DFT results

layered hexagonal (held flat) AlN with Ca on 8.33% of the cation sites and Si on 8.33% of the cation sites, clamped to the wurtzite phase's (0001) plane at -2% biaxial strain, one quasi-random Al40Ca4Si4N48 cell by r²SCAN+rVV10 (remark: the same calculation in HSE06 missed its lab check) → theoretical band gap (counting any defect levels) 3.59 eV
polar orthorhombic (Pca21) ZrO2 with Sr on 3.12% of the cation sites and compensating vacancies on 1.56% of the O sites, Zr31SrO63 SQS supercell, one configuration, matched to the polar phase's (111) plane at -1% biaxial strain, own lowest-energy orientation by HSE06 on r²SCAN+rVV10 geometries (remark: not checked against measurements) → theoretical band gap (counting any defect levels) 5.08 eV
polar orthorhombic (Pca21) Hf0.5Zr0.5O2 with Zn on 6.25% of the cation sites and compensating vacancies on 3.12% of the O sites, stress-free, one quasi-random Hf15Zr15Zn2O62 cell, uniform polarization reversal through the tetragonal structure by HSE06 on r²SCAN+rVV10 geometries → theoretical band gap (at the transition state) 5.42 eV
La,Y-codoped polar orthorhombic (Pca2_1) Hf0.5Zr0.5O2 with La on 3.12% and Y on 3.12% of the cation sites and compensating vacancies on 1.56% of the O sites, zero stress, one Hf15Zr15LaYO63 special quasirandom structure (SQS) by DFT (r2SCAN) (remark: not checked against measurements) → theoretical band gap (counting any defect levels) 3.90 eV
monoclinic Ir3Si5 (space group P21/c) by optB88-vdW//rev-vdW-DF2 (remark: on a k-mesh that can miss the band edges) → theoretical band gap 0.94 eV [measured: band gap = 1.2 eV (monoclinic, 300 K, indirect)]
180° domain wall on the (10-10) plane in wurtzite InN, zigzag inversion domain boundary IDB* by HSE06 on r²SCAN+rVV10 geometries (remark: not checked against measurements; small changes of the gap are unreliable) → theoretical band gap (of a single domain, on the supercell's k-mesh) 0.72 eV, theoretical band gap (with the walls, on the supercell's k-mesh) 0.75 eV, valence band edge relative to a single domain's 0.00 eV, conduction band edge relative to a single domain's 0.03 eV
anatase TiO2 with 1 Hf for Ti in 8 formula units, (101) film at +2% biaxial strain, space group P1 by DFT (PBEsol) (remark: not checked against measurements) → theoretical band gap 2.22 eV
t-phase (P42/nmc) ZrO2 with Ge dopants on 12.5% of cation sites filling adjacent cation planes in turn, planes normal to c in the polar phase, variable-cell relaxation to zero stress, Zr28Ge4O64 supercell by HSE06 on r²SCAN+rVV10 geometries (remark: not checked against measurements) → theoretical band gap (counting any defect levels) 5.77 eV
polar orthorhombic (Pca21) Hf0.5Zr0.5O2 with Ce on 6.25% of the cation sites, stress-free, one quasi-random Hf15Zr15Ce2O64 cell, lowest unconstrained path found for polarization reversal in 32 formula units by HSE06 on r²SCAN+rVV10 geometries → theoretical band gap (at the transition state) 4.11 eV
antipolar Pbca phase of HfO2 with 6.25% Si substitution on the cation sublattice, Hf30Si2O64 SQS supercell, one configuration, matched to the polar phase's (111) plane at -3% biaxial strain, own lowest-energy orientation by HSE06 on r²SCAN+rVV10 geometries (remark: not checked against measurements) → theoretical band gap (counting any defect levels) 5.67 eV
GaN in the NaCl (B1) structure containing 25% magnesium and 25% zirconium on the metal sites, zero stress, one Ga24Mg12Zr12N48 special quasirandom structure (SQS) by HSE06 on r²SCAN+rVV10 geometries (remark: this method missed its lab check) → theoretical band gap (counting any defect levels) 2.68 eV
tetragonal (P42/nmc) phase of ZrO2 doped with Y on 6.25% of cation sites, with 1.56% of the O sites vacant for charge compensation, Zr30Y2O63 SQS supercell, one configuration, matched to the polar phase's (001) plane at -1% biaxial strain, own lowest-energy orientation by HSE06 on r²SCAN+rVV10 geometries (remark: not checked against measurements) → theoretical band gap (counting any defect levels) 5.65 eV
Mo-doped antipolar o-HfO2 (Pbca) with 12.5% Mo and 6.25% compensating vacancies, both as fractions of the cation sites, zero stress, one Hf26Mo4O64 special quasirandom structure (SQS) by HSE06 on r²SCAN+rVV10 geometries (remark: not checked against measurements) → theoretical band gap (counting any defect levels) 2.89 eV
monoclinic (P21/c) ZrO2 with Nd on 6.25% of the cation sites and compensating vacancies on 1.56% of the O sites, stress-free, one quasi-random Zr30Nd2O63 cell by hybrid DFT (HSE06) (remark: not checked against measurements; 4f levels left out) → theoretical band gap (counting any defect levels) 5.01 eV
Si-doped rutile TiO2 (1 Si replacing Ti in 8 formula units), P1 film, (110) orientation, epitaxially clamped to SnO2 by DD-PBE0 on r²SCAN+rVV10 geometries (remark: not checked against measurements; for one orientation of the dopants) → theoretical band gap 3.83 eV
wurtzite-structure Al0.67Sc0.33N with 12.5% of its cation sites occupied by In, zero stress, one Al26Sc16In6N48 special quasirandom structure (SQS) by HSE06 on r²SCAN+rVV10 geometries (remark: this method missed its lab check) → theoretical band gap (counting any defect levels) 4.09 eV